ScSeF in C2/m / r2SCAN+D3(BJ) / mass density: 4.446 g/cc / mean nearest-neighbour distance: 2.333 Å / a: 9.442 Å / lattice parameter b: 3.734 Å / c lattice constant: 6.349 Å / conventional-cell β: 107.5 °
Zr<sub>3</sub>Si in Pm-3m / DFT (PBEsol) / DOS within ~0.4 eV of E<sub>F</sub>: 1.107 states/eV per atom
Ir<sub>2</sub>PbB<sub>2</sub> in I4/mmm, on the lattice of Ir2GaB2 / SCAN / DOS within ~0.2 eV of E<sub>F</sub>: 0.347 states/eV per atom
Ti5Pd2 in I4/mmm / EAM (force field) (remark: doubtful: it relaxed to a cell whose proportions differ from the given one's by over 8%) / average volume per atom: 17.2 A^3/atom
hcp Cu, +4.5% biaxial strain in the (0001) plane / DFT-LDA / DOS within ~0.2 eV of E<sub>F</sub>: 0.310 states/eV per atom / average electron speed at the Fermi level: 9.621 10⁵ m/s / elastic strain energy: 37.67 meV/atom
CaZn<sub>2</sub>O<sub>3</sub> in Immm, on the lattice of SrZn2O3 / DFT-LDA / calculated VBM–CBM gap: 1.01 eV
BaSrGeS<sub>4</sub> in P2<sub>1</sub>/m, -1.6% uniaxial strain along [100] / HSE06 hybrid DFT / calculated VBM–CBM gap: 3.67 eV
Mn<sub>2</sub>Au<sub>3</sub> in I4/mmm / optB88-vdW / net spin moment: 1.63 μB/atom
Mn<sub>3</sub>Se<sub>4</sub> in Fd-3m, on the lattice of Ni3Se4 / HSE06 hybrid DFT / DOS within ~0.4 eV of E<sub>F</sub>: 0.039 states/eV per atom / electron spin polarization in an energy window around E<sub>F</sub>: 44.40 % / largest local magnetic moment (spin contribution): 4.114 μ_B
ordered MnSi<sub>0.5</sub>Ge<sub>0.5</sub> in P2<sub>1</sub> / r2SCAN meta-GGA / bulk modulus K: 139 GPa
double perovskite Cs<sub>2</sub>NaYBr<sub>6</sub> / rSCAN (remark: doubtful) / directional harmonic mean hole mass ⟨1/m<sub>h</sub>*⟩⁻¹: 1.390 m0
Pb3Au2Zn2P4 in P-3m1, +1.2% shear strain between [11-20] and [0001] / WC / DOS within ~0.4 eV of E<sub>F</sub>: 0.199 states/eV per atom
Bi2CuAgO4 in P-6m2 / WC / effective mass of electrons: 0.41 m0
TlFeH<sub>6</sub> in R-3 / HSE06 hybrid DFT (remark: not the ground state) / largest local magnetic moment (spin contribution): 2.503 μ_B
W2Co2Ni3 in Cmmm / DFT (PBEsol) / average volume per atom: 12.0 A^3/atom
Li<sub>2</sub>ZrBr<sub>6</sub> in P-31m / HSE06+D3(BJ) / calculated VBM–CBM gap: 3.80 eV
PNO2F6 in C2/m, +2% biaxial strain in the (001) plane / rev-vdW-DF2 / average volume per atom: 12.1 A^3/atom
Ni3S in C2/m, at 15 GPa / PET-OMAD-S (machine-learned potential) / average volume per atom: 10.6 A^3/atom
CoNi5In2 in I4/mmm / r2SCAN meta-GGA / average volume per atom: 12.8 A^3/atom
SC16 AlAs / r2SCAN meta-GGA / calculated minimum direct energy gap: 0.789 eV; vs observed: AlAs (zincblende, F-43m): smallest direct gap 3.14 eV (300 K, transmission)
NbMo<sub>3</sub>S<sub>7</sub>Se in Cm / HSE06+D3(BJ) (remark: doubtful: it includes the strain energy of another functional's geometry) / ΔH<sub>f</sub>: -1.06 eV/atom
Pb<sub>3</sub>Si<sub>5</sub>C<sub>6</sub>Ge<sub>2</sub> in P3m1 / r2SCAN-L (remark: doubtful: it includes the strain energy of another functional's geometry) / ΔH<sub>f</sub>: 0.53 eV/atom
TiS<sub>2</sub> in P6<sub>3</sub>/mmc / rev-vdW-DF2 / DOS within ~0.2 eV of E<sub>F</sub>: 0.376 states/eV per atom / G<sub>VRH</sub>: 18.89 GPa / VRH-averaged elastic modulus E: 49.84 GPa / relative energy (octahedral 1T polymorph taken as zero): 153.6 meV/atom / Poisson's ratio (Hill): 0.319
InGa3Al3As7 in R3m / HSE06 hybrid DFT / calculated minimum direct energy gap: 1.191 eV / directional harmonic mean hole mass ⟨1/m<sub>h</sub>*⟩⁻¹: 0.247 m0